Calculated properties

- wurtzite GaN with Be on 16.7% of the cation sites and Si on 16.7% of the cation sites, stress-free, one quasi-random Ga32Be8Si8N48 cell, uniform polarization reversal through the layered hexagonal structure: HSE06 on r2SCAN+rVV10 geometries computed band gap (at the transition state) 2.96 eV
- In_Si defect near the interface between amorphous SiO2 and the amorphous InGaZnO4 beneath it, 5.5 Å from interface 1 in a-SiO2, coordinated by 4 O: HISS (remark: one site in one model; the same calculation in HSE06 missed its lab check) transition level above valence band of amorphous InGaZnO4 (0/-1) 1.33 eV
- gas-phase abstraction Ti(CH3)2Cp2 + O → Ti(CH2)(CH3)Cp2 + OH: ωB97M-V//ωB97X-D3(BJ) Eckart tunneling factor at the highest transition state (100 °C) 1, Eckart tunneling factor at the highest transition state (200 °C) 1, Eckart tunneling factor at the highest transition state (300 °C) 1, Eckart tunneling factor at the highest transition state (400 °C) 1
- cobalt disilicide (Fm-3m), C atoms dispersed at random in the lattice interstices, concentration of 12.1 per 100 lattice sites, starting from the MLIP-selected site: LDA on PBEsol geometries (remark: the interstitials may not be on their most stable site; the lattice partly rebuilt itself on relaxing; a cell changed shape, which a film might not allow; not fully relaxed) change in energy per interstitial (if begun instead near sites of Co, with those atoms pushed between the sites) 0.11 eV, change in energy per interstitial (if begun instead on the site that a DFT search chose) -0.21 eV
- Si0.5Ge0.5(100) with Si–Ge dimers carrying OH on the Si and H on the Ge, the Si end alternating from side to side along the row, recoil ejection of GeH from the surface, Ge at z_top − 2.09 Å (z_top = highest atom), GeH kicked as one unit along the outward normal, bonded to the surface via 2 Ge-Ge and 1 Ge-Si, A = 1.22 nm², T = 0 K: r2SCAN+rVV10 on r2SCAN geometries (remark: not checked against measurements) frozen-atom removal energy (to take neutral GeH far away with every atom frozen) 6.05 eV
- 3C-gallium(III) phosphide, complex formed by S substituting for P and S substituting for P, charge +1, spin 1/2, about C2v symmetry, nucleus: P with 4 Ga at 2.32 to 2.36 Å, 6.0 Å from the atom with the most spin, mean of 2 alike: DFT-HSE06 (remark: this charge is never the stable one; the isotropic part lacks core polarization) principal ³¹P hyperfine value (smallest in size) 54.9 MHz, principal ³¹P hyperfine value (middle in size) 57.1 MHz, principal ³¹P hyperfine value (largest in size) 64.9 MHz
- AuSn (P63/mmc), NiAs-type, (0001)[1-100] shear, other stress components relaxed: DFT-r2SCAN strain normal to the plane (at 1.4% shear strain) 0.0 %, strain normal to the plane (at 3.5% shear strain) 0.0 %, strain normal to the plane (at 7% shear strain) 0.1 %, strain normal to the plane (at 10.5% shear strain) 0.4 %, strain normal to the plane (at 12.2% shear strain) 0.6 %, strain normal to the plane (at 13% shear strain) 0.6 %
- monoclinic hafnium dioxide, complex formed by Ta substituting for Hf and a H interstitial defect, in the q = 0 charge state: DFT-r2SCAN Bader charge of Hf (mean over 2 atoms 3.7 Å from the defect's centre) 2.65 e, Bader charge of Hf (one atom 3.8 Å from the defect's centre) 2.65 e, Bader charge of O (one atom 4.4 Å from the defect's centre) -1.35 e
- Pt(MeCp)Me3 adsorbed on fluorinated anatase TiO2(101), with 5.2 terminal F and 5.2 bridging F per nm², molecularly adsorbed at 0.86 per nm²: HSE06-D3//r2SCAN+rVV10 (remark: not checked against measurements; the program warned about an electronic state; the gap nearly closes, so it's sensitive to the cell and method) adsorption energy (negative if bound) -0.65 eV
- gaseous La(OAc)3, name: tris(acetato)lanthanum: B2GP-PLYP-D3(BJ)//ωB97X-D3(BJ) (remark: not checked against measurements; an electronic state is unsure) vertical ionization energy 10.76 eV
- bare Pt(111) facet, reaction AlMe3 → AlMe2* + Me* (dissociative adsorption), surface cell area 1.07 nm²: r2SCAN+rVV10 (remark: its electronic state is in doubt; other bonds change too; the saddle covers only a later part of the step) zero-point correction to the activation barrier (from the start of the path) -0.01 eV, zero-point correction to the transition-state energy (relative to the separated reactants) 0.10 eV
- Mo(PhMe)2 adsorbed on Mo(110) precovered with 9.1 H per nm², 1.75 nm² surface supercell: rev-vdW-DF2 (remark: this method missed its lab check on clean surfaces) adsorption energy (negative if bound) -1.74 eV, change in adsorption energy from the clean surface (positive if weaker) 0.32 eV
- neutral complex [Ba(C6H4O2)(H2O)6] in water, dodecahedral, singlet, ligand bound by 2 phenolic O; ligand, in any protonation state: catecholate: ωB97M-V/SMD//B3LYP-D4 with 12 explicit outer waters total intrinsic atomic orbital charge on the outer waters 0.02 e
- zinc-blende aluminium arsenide (F-43m), As-site vacancy, total magnetic moment 0 μB for q = +1 and 1 μB for q = 0: DD-r2SCAN (remark: one charge is never the lowest (negative U); such values missed their lab check) vertical emission energy if radiative (electron capture at charge +1) 0.39 eV, vertical photoionization energy (electron release from charge 0) 1.47 eV, vertical emission energy if radiative (hole capture at charge 0) 0.88 eV, vertical photoionization energy (hole release from charge +1) 1.95 eV
- gas-phase abstraction reaction of GeH4 with NH2 to give GeH3 and NH3: ωB97M-V//ωB97X-D3(BJ) (remark: this method missed its lab check on activation energies) activation enthalpy at 298 K (from separated reactants, doublet path) 10.0 kJ/mol
- aqueous reaction Si(NH2)(OH)2-N(SiH3)2 + F⁻ + NH4⁺ (Si–N cleavage, silicon nitride cluster model), 3 more waters included explicitly, 1 mol dm⁻³ etchant with its components already associated, proceeds associatively: ωB97M-V/SMD//B3LYP-D4 (remark: this method missed its lab check; ωB97M-V's Si-N barriers are far below those from measured etch rates) Gibbs energy barrier at 25 °C (largest rise from the reactants or any minimum reached first) 48.9 kJ/mol, log10 of the Eyring rate per bond in s⁻¹ (25 °C, 1 mol/L of preassociated etchant) 4.2
- reaction Sc(MeCp)* + H* → Sc* + MeCpH* on Sc/Si-terminated ScSi(010) (axes c < a < b), MeCpH: 1-methylcyclopentadiene: harmonic transition-state theory on optB88-vdW//rev-vdW-DF2 (remark: the same calculation in rev-vdW-DF2 missed its lab check on barriers; the saddle is only one stage's, and another may be higher; a lower path, on which other bonds change too, may exist; DFT didn't follow the whole path) log10 of the forward rate constant in s⁻¹ (200 °C, per site at unit coverages) -14.2, log10 of the forward rate constant in s⁻¹ (300 °C, per site at unit coverages) -9.5, log10 of the forward rate constant in s⁻¹ (400 °C, per site at unit coverages) -6.1, log10 of the backward rate constant in s⁻¹ (300 °C, per site at unit coverages) 7.2
- a-HfO2/a-InGaZn4O7 stack, Ga atom (bonded to 3 O at 1.86 to 1.89 Å and 1 N at 1.93 Å; bonded to the added N; 0.4 Å into the amorphous InGaZn4O7 from the interface) at an O vacancy with added N (charge +1; 0.2 Å into the amorphous HfO2 from the interface) in a stack: r2SCAN ΔSCF on HSE06 geometries (remark: atoms' shifts narrowly missed their lab check; one small model of the interface) core-level Ga 2p binding-energy shift (relative to the mean line inside the amorphous InGaZn4O7 without the defect) -0.23 eV
- adsorbed Mg monomer at a type-B step (triangular microfacet) on Zn(0001): transition-state theory on PBEsol with r2SCAN+rVV10's prefactor (remark: the same calculation in r2SCAN+rVV10 missed its lab check on barriers; the prefactor is assumed, and may be tenfold off; only a scale, as the barrier is under 3 kT) rate per path of descending the step by exchange (25 °C) 1.1e+12 s⁻¹, rate per path of descending the step by exchange (100 °C) 1.2e+12 s⁻¹, rate per path of descending the step by exchange (250 °C) 1.3e+12 s⁻¹, rate per path of descending the step by exchange (400 °C) 1.4e+12 s⁻¹
- HfZrO4 (Pc), Au on Hf's site, net spin 0 μB at charge -3 and 1 μB at charge -4: HISS (remark: it has rearranged away from the named sites; one charge is never the lowest (negative U); from an extrapolated curve; such values missed their lab check) relaxation energy (charge -4, from the geometry of charge -3) 1.60 eV, Huang Rhys factor (charge -4, from the geometry of charge -3) 65
- a-In-Zn-O (cation ratio In:Zn = 1:2), O atom (neighbours In at 2.04 Å (which has 5 O), In at 2.10 Å (6 O), In at 2.20 Å (5 O), Zn at 2.40 Å (5 O)), quenched structure 4, no defects, broadening of 1 eV, energy axis shifted so the ZnO peak matches experiment: LAK with a full core hole on r2SCAN geometries (remark: not checked against measurements; a learned potential made the glass) peak cross-section of the O K-edge absorption (1st of 5 peaks) 0.78 Mb, peak cross-section of the O K-edge absorption (2nd of 5 peaks) 0.68 Mb, peak cross-section of the O K-edge absorption (3rd of 5 peaks) 0.66 Mb, peak cross-section of the O K-edge absorption (4th of 5 peaks) 0.68 Mb, peak cross-section of the O K-edge absorption (5th of 5 peaks) 0.38 Mb
- amorphous In-Ga-Zn oxide (In:Ga:Zn = 3:1:2), In atom (with a share of the trapped electrons; neighbours O at 2.28, 2.30, 2.30 and 2.45 Å; nearest metal Zn at 3.21 Å; 1.8 Å from the defect) at an O vacancy with one H 2.1 Å away (charge -1; as H on metal; the missing O was bonded to 3 In; the metals nearest to the vacant site are In at 1.8 Å, In at 2.1 Å, In at 2.5 Å, In at 3.7 Å and In at 3.7 Å): LAK ΔSCF on r2SCAN geometries (remark: not checked against measurements; a learned potential made the glass; the structure isn't a minimum in HSE06; it may ionize in a larger cell; metals trap two of the electrons, and in HSE06 such forms are almost never as stable as charge +1; without the cell's charged background, about 0.2 eV higher per unit of positive charge) core-level In 3d binding-energy shift (relative to its element's mean in the defect-free film) -0.74 eV
- Al0.25Ga0.75N capped with SiO2 on its polar surfaces, Ga atom (bonded to 3 N at 1.90 to 1.96 Å and 1 F at 1.99 Å; bonded to the added F; 0.9 Å into the Al0.25Ga0.75N from the interface at the metal face (0001) of Al0.25Ga0.75N) at a Ga dangling bond (backed by three N) with added F (charge 0; 0.2 Å into the Al0.25Ga0.75N from the interface at the metal face (0001) of Al0.25Ga0.75N) in a stack: PBEsol ΔSCF on HSE06 geometries (remark: atoms' shifts narrowly missed their lab check; one small model of the interface) core-level Ga 2p binding-energy shift (relative to the same atom without the defect) 0.99 eV, initial-state part of the Ga 2p shift (relative to the same atom without the defect) 0.76 eV, final-state (screening) part of the Ga 2p shift (relative to the same atom without the defect) 0.23 eV
- Y adatom on Cu(100): DFT-PBEsol (remark: the same calculation in r2SCAN+rVV10 missed its lab check on metal adatoms) adsorption energy from the free atom (negative if bound) -4.628 eV
- otherwise clean GaN(10-10) with one Al placed in the nearest top site of like kind that is not bonded to the site, reaction NH3(g) + CH3* → NH2* + CH4(g) (exchange with a surface group; the molecule's H atom bonds to the surface group's C atom, and the rest of the molecule stays on the surface) at a surface Ga atom, H adsorbed on a neighbouring N atom, 1.32 nm² slab cell: rev-vdW-DF2//r2SCAN+rVV10 (remark: not checked against measurements) activation barrier (from the adsorbed state) 1.51 eV, transition-state energy (relative to the separated reactants) -0.37 eV, reverse barrier (from the adsorbed products) 0.23 eV
- elementary step Hf(NH)I3* → Hf(NH)I2* + I* at the Hf/N-terminated (100) surface of HfN: RPBE//rev-vdW-DF2 activation barrier from the adsorbed reactant 0.57 eV
- aqueous cleavage of the Si-Si bond of SiH2-SiH2 in the ring SiH2(SiH2)4 (a cluster model of amorphous silicon) by HF, microsolvated by 3 additional H2O, c(etchant) = 1 mol/L, direct path without an adduct: ωB97M-V/SMD//B3LYP-D4 (remark: this method missed its lab check) Gibbs energy of the reactant complex relative to the separated reactants (25 °C) 25.7 kJ/mol, Gibbs energy of the transition state relative to the separated reactants (Si-F forms, Si-Si breaks and 4 H transfers, 25 °C) 103.5 kJ/mol, Gibbs energy of the product complex relative to the separated reactants (25 °C) -60.2 kJ/mol
- bare wz-ZnO(10-10) surface, reaction InMe3 → InMe2* + Me* (dissociative adsorption), surface cell area 1.34 nm²: rev-vdW-DF2//r2SCAN+rVV10 (remark: not checked against measurements) adsorption energy before reaction (negative if bound) -1.64 eV, reaction energy (from the separated reactants to the product) -1.73 eV
- the reaction CH3N(C)CH2CHCH2* → CH3N(C)CH2CCH2* + H* on Ni(111): optB88-vdW//rev-vdW-DF2 (remark: not checked against measurements) reaction energy (each species adsorbed separately) 0.20 eV
- diamond cubic elemental silicon (Fd-3m), complex formed by substitutional Pt and a Li interstitial defect, total magnetic moment 1 μB for q = 0 and 2 μB for q = -1: HISS (remark: the spin is unsure; from an extrapolated curve; such barriers missed their lab check, and real ones can be far lower) classical capture barrier from the configuration-coordinate curves (hole capture at charge -1) 1.48 eV
- RC for the gas-phase protolysis MoO2I2 + (CH3)2NNH2 → MoO2(CH3N(CH3)NH)I + HI, singlet spin state: PBE0-D3(BJ)//ωB97X-D3(BJ) (remark: not checked against measurements) enthalpy at 298 K relative to the separated reactants -73.5 kJ/mol
- low-cristobalite SiO2(101) carrying 4.9 single (Q³) SiOH groups per 100 Å², reaction O-H* + Ti(OMe)4 → O-Ti(OMe)3* + MeOH (first ligand exchange), 1.63 nm² surface cell: HSE06-D3(BJ)//r2SCAN+rVV10 with a ωB97M-V cluster correction (remark: r2SCAN+rVV10 missed its lab check on barriers) activation barrier (from the adsorbed state) 0.05 eV, transition-state energy (relative to the separated reactants) -1.05 eV, reverse barrier (from the adsorbed products) 0.61 eV, overall barrier (largest rise from any state to a later one, desorption included) 0.79 eV